DFT results

We ran r2SCAN+rVV10 on a neutral Te-site vacancy in Cd4MnTe5 (space group I-4, #82) and found that its total magnetic moment change ΔM upon vacancy formation is 0.00 Bohr magnetons. When a neutral Ag vacancy in Ag2SnSeS2 (space group Cmc21) is calculated with r2SCAN+rVV10, the total magnetic moment change ΔM upon vacancy formation is 0.00 Bohr magnetons. We ran r²SCAN on a neutral Ga vacancy in Ca3Ag3Ga8 (space group Immm) and found that its total magnetic moment change ΔM upon vacancy formation is 0.00 Bohr magnetons. When a neutral N-site vacancy in Ca19In8N7 (space group Fm-3m, #225) is calculated with r²SCAN, the total magnetic moment change ΔM upon vacancy formation is 0.00 Bohr magnetons. When a neutral Zn-site vacancy in Mg3ZnSe4 (space group Pmn2_1, #31) is calculated with r²SCAN, the total magnetic moment change ΔM upon vacancy formation is 0.00 Bohr magnetons. When a neutral Ca-site vacancy in Ca3AsN (space group Pnma, #62) is calculated with r²SCAN, the total magnetic moment change ΔM upon vacancy formation is 0.00 Bohr magnetons. When a neutral Ni-site vacancy in NiSeO4 (space group Cmcm, #63) is calculated with r²SCAN, the total magnetic moment change ΔM upon vacancy formation is 2.66 Bohr magnetons. When a neutral O-site vacancy in ScCrTeO6 (space group P321, #150) is calculated with r2SCAN+U, the total magnetic moment change ΔM upon vacancy formation is 0.00 Bohr magnetons. When a neutral Zn-site vacancy in ZnZr4N3 (space group P6_3/mmc, #194) is calculated with r²SCAN, the total magnetic moment change ΔM upon vacancy formation is 0.00 Bohr magnetons. When a neutral O-site vacancy in Ba3ThRu2O9 (space group C2/c, #15) is calculated with r²SCAN, the total magnetic moment change ΔM upon vacancy formation is 0.00 Bohr magnetons. We ran r²SCAN on a neutral Cu-site vacancy in Ca2CuZn2P3 (space group P6_3/mmc, #194) and found that its total magnetic moment change ΔM upon vacancy formation is 0.00 Bohr magnetons. We ran r²SCAN on a neutral Sc-site vacancy in CaScIn6 (space group P4/mmm, #123) and found that its total magnetic moment change ΔM upon vacancy formation is 0.00 Bohr magnetons. When a neutral O-site vacancy in pyrochlore Tl2Ru2O7 is calculated with r²SCAN, the total magnetic moment change ΔM upon vacancy formation is 0.00 Bohr magnetons. When a neutral In vacancy in CaIn2P2 (space group P63/mmc) is calculated with r²SCAN, the total magnetic moment change ΔM upon vacancy formation is 0.00 Bohr magnetons. When a neutral N vacancy in CdIn2GeN4 (space group I-42m) is calculated with r²SCAN, the total magnetic moment change ΔM upon vacancy formation is 0.00 Bohr magnetons. When a neutral Se-site vacancy in KAgSe (space group P4/nmm, #129) is calculated with HSE06, the total magnetic moment change ΔM upon vacancy formation is 0.00 Bohr magnetons. When a neutral O-site vacancy in CsErZnO3 (space group Cmcm, #63) is calculated with r²SCAN (remark: 4f moments left out), the total magnetic moment change ΔM upon vacancy formation is 0.00 Bohr magnetons. We ran r²SCAN on a neutral N-site vacancy in HfZr3N4 (space group R-3m, #166) and found that its total magnetic moment change ΔM upon vacancy formation is 0.00 Bohr magnetons. When a neutral Fe-site vacancy in FePd13 (space group C2/m, #12) is calculated with r²SCAN, the total magnetic moment change ΔM upon vacancy formation is -3.08 Bohr magnetons. We ran r²SCAN on a neutral Zn-site vacancy in Pd3CuZn4 (space group P4/mmm, #123) and found that its total magnetic moment change ΔM upon vacancy formation is 0.00 Bohr magnetons. When a neutral Ag-site vacancy in AgMg2InSe4 (space group Cm, #8) is calculated with r2SCAN+rVV10, the total magnetic moment change ΔM upon vacancy formation is 0.00 Bohr magnetons. We ran r²SCAN on a neutral O-site vacancy in SrGe(BO3)2 (space group R-3, #148) and found that its total magnetic moment change ΔM upon vacancy formation is 0.00 Bohr magnetons. When a neutral Hf-site vacancy in Hf4ZnGa11 (space group P4mm, #99) is calculated with r²SCAN, the total magnetic moment change ΔM upon vacancy formation is 0.00 Bohr magnetons. When a neutral O-site vacancy in Re2O5(SO4)2 (space group Pba2, #32) is calculated with r2SCAN+rVV10, the total magnetic moment change ΔM upon vacancy formation is 0.00 Bohr magnetons.